First-principles data

ordered Hf0.5Zr0.5IrAs (P-4m2) / PBEsol / largest normal-mode wavenumber at the simulation cell's Brillouin-zone center 246.1 1/cm / alloy formation enthalpy from the F-43m parent compounds ZrIrAs and HfIrAs -0.316 meV per atom